DFT-r2SCAN predicts that Mg on In's site next to P on In's site in zinc-blende InP (F-43m) (charge +1) has a Bader charge on a single P atom at 4.1 Å from the defect centre of -0.55 e, a Bader charge on a single P atom at 4.3 Å from the defect centre of -1.05 e, a Bader charge on a single In atom at 4.6 Å from the defect centre of 0.82 e and an In Bader charge averaged over 3 atoms located 5.5 Å from the center of the defect of 0.82 e. RPBE + harmonic transition-state theory on rescaled rev-vdW-DF2 geometries and vibrations predicts that inward diffusion of H at the Si-terminated PtSi(011) surface (axes b < a < c, the most weakly bound atom of an adsorbed layer of 10.1 H atoms/nm² (8 per cell), with the others left on the surface, from its most stable site on the surface to that up to 2.37 Å deep, no tunneling) (remark: not checked against measurements; metastable, as a structure with two adatoms bonded lies lower) has a log₁₀ rate constant (s⁻¹) at 200 °C of -1.0, a log₁₀ rate constant (s⁻¹) at 300 °C of 1.4 and a log₁₀ rate constant (s⁻¹) at 400 °C of 3.1. r²SCAN with a full core hole predicts that an O atom (of a hydroxyl; neighbours In at 2.11 Å (which has 5 O), In at 2.25 Å (5 O), In at 2.31 Å (6 O); H at 0.989 Å; 0.99 Å from the defect) at interstitial H (charge +1; as a hydroxyl; nearest metals In at 2.5 Å, In at 2.6 Å, Ga at 2.6 Å, In at 2.6 Å and In at 2.7 Å) in amorphous In-Ga oxide (In:Ga = 2:1) (remark: such values missed their lab check; a learned potential made the glass) has a shift in the O K-edge absorption threshold with respect to the same atom without the defect of 2.19 eV and an O K-edge XAS spectral centroid relative to that of the same atom in the absence of the defect of 0.78 eV. optB86b-vdW on r²SCAN geometries gives Sc migration by the vacancy mechanism in Hf (P63/mmc) (on Hf's site, paired with a vacancy of Hf) (remark: the same calculation in r2SCAN missed its lab check on differences between solutes) an activation energy for diffusion including vacancy formation, thermal equilibrium vacancies of 3.28 eV and an activation energy of diffusion at a fixed vacancy concentration of 0.96 eV. LAK on r²SCAN geometries gives an O atom (bonded to 4 Zn; 3.24 Å from the defect) at an O vacancy (charge 0; the missing O was bonded to 2 In and 1 Zn; nearest metals In at 1.7 Å, In at 2.2 Å, Zn at 2.4 Å, In at 3.0 Å and In at 3.1 Å) in amorphous In-Ga-Zn oxide (In:Ga:Zn = 2:1:3) (remark: such values missed their lab check; a learned potential made the glass) a NQCC C_Q for ¹⁷O of 2.74 MHz. DFT-PBEsol predicts that the (465) facet of Pt (Fm-3m) (non-reconstructed, misoriented from the (111) plane) (remark: not checked against measurements) has an electron work function of 5.72 eV. When Pt (fcc, Fm-3m) is measured, the work function is 5.32 eV. HSE06 on r²SCAN geometries predicts that a Ga atom (bonded to 4 O at 1.82 to 1.94 Å) in amorphous In-Ga-Zn oxide (In:Ga:Zn = 1:4:1) (defect-free, quenched sample 8) (remark: such values missed their lab check; a learned potential made the glass) has a ⁷¹Ga quadrupolar coupling constant C_Q of 22.0 MHz. HISS predicts that interstitial H near the interface of amorphous La2O3 on amorphous HfO2 (0.7 Å into the amorphous La2O3 from interface 1, bonded to 1 O at charge +1, bonded to 1 Hf + 2 La at charge -1, Fermi level at the VBM of amorphous La2O3, against H2 molecules) (remark: one site in one model; not converged with the cell's size; not checked against measurements) has a formation energy of the -1 charge state of 3.82 eV. DFT-r2SCAN predicts that an O atom (bonded to 1 In, 1 Ga and 2 Zn; 3.60 Å from the defect) at an O vacancy holding one H (charge +1; as H on metal; the missing O was bonded to 1 In, 2 Ga and 1 Zn; nearest metals Ga at 1.9 Å, In at 2.4 Å, Zn at 2.5 Å, Ga at 2.6 Å and Ga at 3.5 Å) in amorphous In-Ga-Zn-O (In:Ga:Zn = 3:2:1) (remark: such values missed their lab check; a learned potential made the glass) has a NQCC C_Q for ¹⁷O of 1.98 MHz and an asymmetry parameter η of the electric field gradient tensor of 0.81. r²SCAN+rVV10 predicts that an O atom (in a molecule with no bond to the surface; bonded to C; accepting an H bond from O) of intact adsorbed butanal on (101) face of alpha-cristobalite SiO₂ with 2.4 O-bound trimethylsilyl groups and 2.4 OH groups per square nanometre (adsorption density 0.61 nm⁻²) (remark: one of several forms of this termination; at best metastable, as a reacted form is lower) has an O–C bond length of 1.22 angstrom, an acceptor···H separation in the H bond accepted from O–H of 1.69 angstrom and a vertical offset Δz from the highest non-H atom of the pre-adsorption surface of -1.7 angstrom. LAK on r²SCAN geometries predicts that an O atom (bonded to 2 In and 1 Ga; 3.22 Å from the defect) at an O vacancy holding one H (charge -1; as H on metal; the missing O was bonded to 1 In, 1 Ga and 2 Zn; nearest metals Zn at 1.8 Å, Zn at 1.9 Å, Ga at 2.1 Å, In at 2.4 Å and In at 3.4 Å) in amorphous In-Ga-Zn-O (In:Ga:Zn = 2:3:1) (remark: such values missed their lab check; a learned potential made the glass; metals trap two of the electrons, and in HSE06 such forms are almost never as stable as charge +1) has a NQCC C_Q for ¹⁷O of 5.26 MHz. r²SCAN on PBEsol geometries gives randomly distributed substitutional Sn on Mo sites in Mo (Im-3m) (concentration of 3.0 per 100 host sites) an approximate percentage of the projected density of states at E_F on Mo atoms of 99 % and an approximate percentage of the projected density of states at E_F on Sn atoms of 1 %. DFT-r2SCAN gives Be-Ti codoped zincblende AlN with 4.17% and 4.17% of the cations replaced, respectively (σ = 0, single SQS configuration, Al₄₄Be₂Ti₂N₄₈) (remark: not checked against measurements) an energy difference from the wurtzite phase, E − E_wurtzite of 57.9 meV per formula unit. DFT-HSE06 predicts that a chromium-on-aluminum substitution (Cr_{Al}) in ordered Ga₀.₇₅Al₀.₂₅P (P-43m) (atomically ordered alloy) has a d_min(Cr–P), q = +1 of 2.33 angstrom, a Cr off-site displacement, q = +1 of 0.01 angstrom, a d_min(Cr–P), q = 0 of 2.36 angstrom, a Cr off-site displacement, q = 0 of 0.12 angstrom, a d_min(Cr–P), q = -1 of 2.40 angstrom and a Cr off-site displacement, q = -1 of 0.00 angstrom. rev-vdW-DF2 predicts that CH3 adsorbed on Si-terminated IrSi(011) (axes b < a < c) precovered with 12.7 Si per nm² (1.57 nm² cell) has a d(C_ads–Si_surf), shortest of 1.89 angstrom and a r(C–H) within the adsorbate of 1.10 angstrom. DFT-r2SCAN predicts that S at the (11-22)[1-100] symmetric tilt grain boundary in hcp Ru (substituting for Ru 2.3 Å from the boundary plane, one solute atom per 0.95 nm²) (remark: this method missed its lab check) has an energy of the segregated solute minus that of the solute on a substitutional site in bulk Ru of -0.18 eV. CCSD(T)//ωB97X-D3(BJ) predicts that the gas-phase reaction between SnCl₄ and SiCl₃ yielding SnCl₃ and SiCl₄ by abstraction (remark: the same calculation in ωB97M-V missed its lab check on activation energies; its basis overbinds saddles with such heavy atoms, so the barrier is probably too low) has a ΔH‡ (298 K, doublet path, vs. separated reactants) of 16.9 kJ/mol. binary-encounter-Bethe (BEB) theory on G0W0 levels//ωB97X-D3(BJ) gives gaseous BF3 (name: boron trifluoride) (remark: not checked against measurements) an electron-impact total ionization cross section (TICS) at 20 eV of 0.346 Å², an electron-impact total ionization cross section (TICS) at 30 eV of 1.80 Å², an electron-impact total ionization cross section (TICS) at 50 eV of 3.52 Å², an electron-impact total ionization cross section (TICS) at 70 eV of 4.31 Å², an electron-impact total ionization cross section (TICS) at 100 eV of 4.72 Å² and an electron-impact total ionization cross section (TICS) at 200 eV of 4.45 Å². r²SCAN+rVV10 predicts that a Co monomer at a close-packed step on Ta(110) (remark: this method missed its lab check on barriers; functionals disagree on its spin; the slab's magnetism may be an artefact) has an activation energy for adatom hopping on the upper terrace of 0.478 eV, a diffusion barrier for hopping along the lower step edge of 0.456 eV, an energy barrier for an adatom at the upper step edge to hop down to the lower terrace of 1.223 eV, an Ehrlich–Schwöbel barrier via hopping (saddle-point energy at the step minus that on the terrace) of 0.823 eV, a push-out barrier for step descent, from the upper edge of 0.683 eV and a ΔE_ES for the exchange mechanism, E_TS(descent) − E_TS(terrace) of 0.283 eV. DD-PBE0 on HSE06 geometries gives a silicon-on-aluminum substitution next to a magnesium-on-aluminum substitution (Si_{Al}–Mg_{Al}) in theta-Al₂O₃ (charge +1, spin 1/2, on the Al site with 4 O at a mean 1.77 Å and the Al site with 6 O at a mean 1.93 Å, about C1 symmetry, nucleus: Al with 6 O at 1.87 to 1.96 Å, 1.96 Å from the atom with the most spin) (remark: HSE06, which gave the structure, may spread the hole too far) a ²⁷Al quadrupolar coupling constant of 4.93 MHz and a Voronoi atomic spin population ρ of -0.006 electrons. r²SCAN+rVV10 gives BCl₃ on NH₂/H-terminated AlN(10-10), one NH₂ per top Al and one H per top N (undissociated, 1.08 molecules/nm²) (remark: not checked against measurements) an adsorption energy E_ads (negative = exothermic) of -1.74 eV. ωB97M-V//ωB97X-D3(BJ) gives the gas-phase exchange Ru(CH₂CHCH₂)₂(cod) + BH₃ = RuH(CH₂CHCH₂)(cod) + BH₂CH₂CHCH₂ (cod: 1,5-cyclooctadiene) (remark: not checked against measurements) a ΔH of reaction at 298 K of 52.3 kJ/mol, a ΔG_r at 1 bar and 100 °C of 23.5 kJ/mol, a ΔG_r at 1 bar and 200 °C of 16.2 kJ/mol, a ΔG_r at 1 bar and 300 °C of 9.1 kJ/mol and a ΔG_r at 1 bar and 400 °C of 2.0 kJ/mol. DD-PBE0 predicts that the O-site F dopant in amorphous InGaZnO (In/Ga/Zn = 1/3/2) (O site, d(O–Ga) = 1.84, 1.85 Å and d(O–Zn) = 1.99 Å in the pristine structure, E_F = E_CBM, chemical potentials from ½F₂ and ½O₂) (remark: a learned potential made the glass; not checked against measurements; one site in one model; it settled at another place or with other bonds) has an energy required to form the defect in charge state +1 of 0.19 eV. BEEF-vdW on rev-vdW-DF2 geometries predicts that an ordered monolayer of the alcohol C8H18O (R-OH → RO* + H*, R = octyl, H* on a surface anion) on adsorbate-free rutile-type GeO₂(110) (remark: this kind of calculation missed its lab check; sensitive to the slab's thickness; at one density or more, protons moved, so the layer isn't quite the equation's product) has a most favourable monolayer density in terms of energy per molecule (of 2.8, 3.74 and 4.2) of 2.80 molecules/nm².